1. MnGeO3 (Fddd): r²SCAN+U formation enthalpy -1.90 eV per atom
2. MnPdH2F6 (P21/c): a learned potential, on a structure that the potential relaxed and DFT didn't mean atomic volume of the structure optimised with a machine-learned potential and not with DFT 12.47 Å^3/atom, MLFF formation energy E_form of the MLFF-optimised structure without DFT re-optimisation -1.874 eV per atom, MLIP energy above competing phases (MLIP-relaxed structure, no DFT relaxation) 66 meV per atom
3. Cr2As (P4/nmm): PBE modulus of rigidity 68 GPa, Young's modulus E 175 GPa
4. Sr2IrVO6 (Fm-3m): r2SCAN atomic volume 11.7 Å^3/atom
5. CaLu2O4 (Fd-3m): Slack's formula on r²SCAN's elastic constants κ_lat at 300 K from Slack's equation 3.5 W/mK
6. Cs3HgI5 (I4/mcm): PBE density 4.32 g/cm³, energy relative to competing phases 13 meV per atom, cohesive energy 2.15 eV per atom
7. K2CuAuCl6 (P21/c): r²SCAN+rVV10 formation enthalpy -1.32 eV per atom
8. CdMn3O4 (Pm-3m), start: r²SCAN: G0W0 from r²SCAN fundamental gap from single-shot GW on top of r²SCAN 2.19 eV, minimum spin-conserving direct band gap (r2SCAN+G0W0) 2.19 eV, spin splitting of the conduction band edge (r2SCAN+G0W0) 0.00 eV, spin splitting ΔE_VBM (G₀W₀/r²SCAN) 0.00 eV